First-principles data

1. La-Pt compound La3Pt4 in R-3, No. 148, relaxed using the r2SCAN functional: r²SCAN + Boltzmann transport with a constant relaxation time (remark: this method missed its lab check on Hall coefficients for a constant mean free path; the mean Hall coefficient's sign depends on the scattering that is assumed) low-field Hall coefficient R0 for H ∥ a at T = 295 K 2.15 ×10⁻¹⁰ m³/C, low-field ordinary RH (295 K, H ∥ c) 12.5 ×10⁻¹⁰ m³/C, ordinary ⟨RH⟩ (295 K, B → 0, orientation average) 5.59 ×10⁻¹⁰ m³/C
2. rutile-type OsO2, relaxed using the r2SCAN functional: PBEsol + Boltzmann transport with a constant mean free path (remark: the same calculation in r2SCAN missed its lab check; a component's sign depends on the scattering that is assumed) low-field Hall coefficient R0 for H ∥ a at T = 295 K 3.01 ×10⁻¹⁰ m³/C, low-field ordinary RH (295 K, H ∥ c) 2.42 ×10⁻¹⁰ m³/C, ordinary ⟨RH⟩ (295 K, B → 0, orientation average) 2.81 ×10⁻¹⁰ m³/C
3. Li-Rh-Al compound Li2RhAl in F-43m, No. 216, relaxed using the r2SCAN functional: LAK + Boltzmann transport with a constant relaxation time (remark: the same calculation in r2SCAN missed its lab check on Hall coefficients for a constant mean free path; the mean Hall coefficient's sign depends on the scattering that is assumed) ordinary Hall coefficient for ωcτ ≪ 1 at 295 K (RH < 0 for electrons) 0.028 ×10⁻¹⁰ m³/C
4. Sc-Pb compound Sc6Pb5 in Ibam, No. 72, r2SCAN cell and atomic positions, with b > a > c: r²SCAN + Boltzmann transport with a constant relaxation time (remark: this method missed its lab check on Hall coefficients for a constant mean free path; a component's sign depends on the scattering that is assumed) low-field Hall coefficient R0 for H ∥ a at T = 295 K 16.4 ×10⁻¹⁰ m³/C, low-field Hall coefficient R0 for H ∥ b at T = 295 K 14.6 ×10⁻¹⁰ m³/C, low-field ordinary RH (295 K, H ∥ c) -0.300 ×10⁻¹⁰ m³/C, ordinary ⟨RH⟩ (295 K, B → 0, orientation average) 10.2 ×10⁻¹⁰ m³/C
5. Na-Au-Sn compound NaAuSn in Pnma, No. 62, r2SCAN-relaxed structure, b < a < c: HSE06 + Boltzmann transport with a constant relaxation time (remark: the same calculation in r2SCAN missed its lab check on Hall coefficients for a constant mean free path) low-field Hall coefficient R0 for H ∥ a at T = 295 K 0.528 ×10⁻¹⁰ m³/C, low-field Hall coefficient R0 for H ∥ b at T = 295 K -2.27 ×10⁻¹⁰ m³/C, low-field ordinary RH (295 K, H ∥ c) -5.94 ×10⁻¹⁰ m³/C, ordinary ⟨RH⟩ (295 K, B → 0, orientation average) -2.56 ×10⁻¹⁰ m³/C
6. zirconium osmium silicide (ZrOsSi) in Pnma, No. 62, r2SCAN-relaxed structure, b < a < c: PBEsol + Boltzmann transport with a constant mean free path (remark: the same calculation in r2SCAN missed its lab check; it has a gap, or nearly one, in some functional, so may be no metal; a component's sign depends on the scattering that is assumed) low-field Hall coefficient R0 for H ∥ a at T = 295 K 39.7 ×10⁻¹⁰ m³/C, low-field Hall coefficient R0 for H ∥ b at T = 295 K 21.9 ×10⁻¹⁰ m³/C, low-field ordinary RH (295 K, H ∥ c) -4.30 ×10⁻¹⁰ m³/C, ordinary ⟨RH⟩ (295 K, B → 0, orientation average) 19.1 ×10⁻¹⁰ m³/C
7. BaPtCd2 in Cmcm, r2SCAN structure, axes a < c < b: HSE06 + Boltzmann transport with a constant relaxation time (remark: the same calculation in r2SCAN missed its lab check on Hall coefficients for a constant mean free path; a component's sign depends on the scattering that is assumed; so anisotropic that a polycrystal's value can lie far from the mean) low-field Hall coefficient R0 for H ∥ a at T = 295 K 3.06 ×10⁻¹⁰ m³/C, low-field Hall coefficient R0 for H ∥ b at T = 295 K 3.18 ×10⁻¹⁰ m³/C, low-field ordinary RH (295 K, H ∥ c) -0.217 ×10⁻¹⁰ m³/C, ordinary ⟨RH⟩ (295 K, B → 0, orientation average) 2.01 ×10⁻¹⁰ m³/C
8. Ba-Al-Sn compound Ba3Al2Sn2 in Immm, No. 71, relaxed using the r2SCAN functional, a the shortest axis and c the longest: LAK + Boltzmann transport with a constant mean free path (remark: the same calculation in r2SCAN missed its lab check; the mean Hall coefficient's sign depends on the scattering that is assumed; so anisotropic that a polycrystal's value can lie far from the mean) low-field Hall coefficient R0 for H ∥ a at T = 295 K 13.4 ×10⁻¹⁰ m³/C, low-field Hall coefficient R0 for H ∥ b at T = 295 K -36.4 ×10⁻¹⁰ m³/C, low-field ordinary RH (295 K, H ∥ c) -3.67 ×10⁻¹⁰ m³/C, ordinary ⟨RH⟩ (295 K, B → 0, orientation average) -8.89 ×10⁻¹⁰ m³/C
9. zirconium palladium hydride (Zr2PdH2) in I4/mmm, No. 139, relaxed using the r2SCAN functional: PBEsol + Boltzmann transport with a constant mean free path (remark: the same calculation in r2SCAN missed its lab check) low-field Hall coefficient R0 for H ∥ a at T = 295 K -1.35 ×10⁻¹⁰ m³/C, low-field ordinary RH (295 K, H ∥ c) 0.237 ×10⁻¹⁰ m³/C, ordinary ⟨RH⟩ (295 K, B → 0, orientation average) -0.819 ×10⁻¹⁰ m³/C
10. LuNiGe in Pnma, r2SCAN structure, axes b < a < c: PBEsol + Boltzmann transport with a constant relaxation time (remark: the same calculation in r2SCAN missed its lab check on Hall coefficients for a constant mean free path; so anisotropic that a polycrystal's value can lie far from the mean) low-field Hall coefficient R0 for H ∥ a at T = 295 K 5.87 ×10⁻¹⁰ m³/C, low-field Hall coefficient R0 for H ∥ b at T = 295 K 0.578 ×10⁻¹⁰ m³/C, low-field ordinary RH (295 K, H ∥ c) 2.80 ×10⁻¹⁰ m³/C, ordinary ⟨RH⟩ (295 K, B → 0, orientation average) 3.08 ×10⁻¹⁰ m³/C
11. Hf-Ni compound Hf3Ni7 in P-1, No. 2, relaxed using the r2SCAN functional, a the shortest axis and c the longest: r²SCAN with spin–orbit coupling + Boltzmann transport with a constant relaxation time (remark: the same calculation in r2SCAN missed its lab check on Hall coefficients for a constant mean free path) ordinary ⟨RH⟩ (295 K, B → 0, orientation average) 4.45 ×10⁻¹⁰ m³/C
12. C14 YOs2, relaxed using the r2SCAN functional: HSE06 + Boltzmann transport with a constant mean free path (remark: the same calculation in r2SCAN missed its lab check; a component's sign depends on the scattering that is assumed) low-field Hall coefficient R0 for H ∥ a at T = 295 K 0.377 ×10⁻¹⁰ m³/C, low-field ordinary RH (295 K, H ∥ c) -0.748 ×10⁻¹⁰ m³/C, ordinary ⟨RH⟩ (295 K, B → 0, orientation average) 0.002 ×10⁻¹⁰ m³/C